Simulation summary

At the transition-state theory on r2SCAN+rVV10 level, the reaction O-SiH2I* + H2O → O-SiH2(OH)* + HI (co-reactant's ligand exchange; following O-H* + SiH2I2 → O-SiH2I* + HI; the grafted Si is bonded to one O of the surface) on silanol-terminated SiO2(101) in the α-cristobalite structure, αOH = 4.9 OH/nm² (single silanols only) (A = 1.63 nm² per surface cell) (remark: this method missed its lab check on barriers) shows a log10 of the rate of crossing the barrier in s⁻¹ (from the gas at 1 Torr, per free site, 100 °C) of 2.4, a log10 of the rate of crossing the barrier in s⁻¹ (from the gas at 1 Torr, per free site, 200 °C) of 2.1, a log10 of the rate of crossing the barrier in s⁻¹ (from the gas at 1 Torr, per free site, 300 °C) of 1.9, a log10 of the rate of crossing the barrier in s⁻¹ (from the gas at 1 Torr, per free site, 400 °C) of 1.7, a log10 of the rate constant of crossing the barrier in s⁻¹ (from the adsorbed state, 100 °C) of 4.4 and a log10 of the rate constant of crossing the barrier in s⁻¹ (from the adsorbed state, 200 °C) of 6.0.

According to RPBE//r2SCAN+rVV10, initially bare α-MoO3(010), after replacing 0.8 O per nm² by S (surface area of 1.29 nm² per cell) (remark: the slab may be too thin) has a shift of the vacuum level from the unmodified surface (against the potential deep in the slab) of -0.18 eV.

According to binary-encounter-Bethe (BEB) theory on G0W0 levels//ωB97X-D3(BJ), gaseous Si(OH)(OMe)2 (name: hydroxodimethoxosilicon) (remark: not checked against measurements) has an electron energy at the peak of the ionization cross section of 82 eV.

According to binary-encounter-Bethe (BEB) theory on G0W0 levels//ωB97X-D3(BJ), gaseous WH2F (name: fluorodihydridotungsten) (remark: not checked against measurements) has a peak total electron-impact ionization cross section of 7.86 Å² and an electron energy at the peak of the ionization cross section of 74 eV.

At the PBEsol ΔSCF on r2SCAN+rVV10 geometries level, a Cl atom (in AlCl2; bonded to Al; accepting an H bond from O; one of 2 alike) of the adsorbed product of the step O-H* + AlCl3 → O-AlCl2* + HCl on hydroxylated anatase TiO2(001) surface (4.7 terminal OH/nm²) (at a coverage of 0.78/nm²) (remark: not checked against measurements; the real surface's full reconstruction is left out; the product may have lower forms) shows a core-level Cl 2p3/2 binding-energy shift (relative to Cl bonded to Al in gaseous AlCl3) of -1.98 eV.

At the RPBE on rescaled r2SCAN geometries level, Cl bound to the N vacancy in AlTiN2 (space group #141) (Cl with 3 Al, 3 Ti, 2 N neighbours, energy includes forming the N vacancy, reference states Cl2 gas for the impurity and pure N for the removed atom) (remark: not checked against measurements) shows a solution energy (without zero-point energy) of 4.69 eV and a solution energy (with zero-point energy from r2SCAN) of 4.74 eV.

At the LAK on r2SCAN geometries level, an O atom (bonded to 1 In and 2 Ga; 3.36 Å from the defect) at an O vacancy (charge 0; the missing O was bonded to 1 In and 2 Ga; nearest metals In at 1.3 Å, Ga at 1.8 Å, Ga at 2.4 Å, In at 3.3 Å and Zn at 3.5 Å) in amorphous multicomponent oxide with In, Ga and Zn cations in a mole ratio of 2:3:1 (remark: such values missed their lab check; a learned potential made the glass) shows a quadrupole coupling C_Q of ¹⁷O of 3.73 MHz.

According to ωB97M-V//ωB97X-D3(BJ), the gas-phase oxidative addition Rh(hfac)(CO)2 + HCl → RhH(hfac)Cl(CO)2 (hfac: hexafluoroacetylacetonate) (remark: this method missed its lab check on activation energies) has an activation enthalpy at 298 K (from separated reactants, singlet path) of 92.4 kJ/mol.

At the HSE06 level, an O vacancy near the SiO2/Al0.25Ga0.75N interface, polar faces of Al0.25Ga0.75N (4.4 Å into the amorphous SiO2 from interface 1, the metal face, (0001), of Al0.25Ga0.75N against SiO2, at a site bonded to 2 Si, Fermi level at the VBM of Al0.25Ga0.75N, against O2 molecules) (remark: one site in one model; not checked against measurements) shows a formation energy (charge 0) of 5.35 eV.

At the HISS level, a complex of a magnesium dopant on a hafnium site and hydrogen at an interstitial site (Mg_Hf–H_i) in ordered Hf0.5Zr0.5O2 (space group #7) (spin-polarized, total moment 1 μB at charge state -2 and 0 μB at charge state -3) (remark: one charge is never the lowest (negative U); the pair isn't bound at some charges; one vibration describes it poorly; the host also self-traps holes; such values missed their lab check) shows an emission width at 0 K (hole capture at charge -3) of 0.54 eV.

At the harmonic transition-state theory on r2SCAN+rVV10//rev-vdW-DF2 level, the reaction CH3CN* → CH2CN* + H* on Ni/Si-terminated NiSi(010) (axes b < a < c) (remark: the same calculation in rev-vdW-DF2 missed its lab check on barriers) shows a log10 of the forward rate constant in s⁻¹ (200 °C) of 0.8, a log10 of the forward rate constant in s⁻¹ (300 °C) of 2.7, a log10 of the forward rate constant in s⁻¹ (400 °C) of 4.1, a log10 of the backward rate constant in s⁻¹ (300 °C, per site at unit coverages) of 3.2 and a log10 of the reaction probability per collision from the gas (300 °C) of 0.0.

At the PBEsol level, polar orthorhombic (Pca21) HfO2 with Y on 6.25% of the cation sites and compensating vacancies on 1.56% of the O sites ((111) film with εxx = εyy = +1% in the film plane, one Hf30Y2O63 SQS supercell, homogeneous reversal, former spacer layers carrying the polarization afterwards and former polar layers acting as spacers) (remark: not checked against measurements) shows an energy of the reversed state relative to the start, with the dopants left in place of 13.7 meV per formula unit and a spontaneous polarization (half the charge switched along c) of 46.6 μC/cm².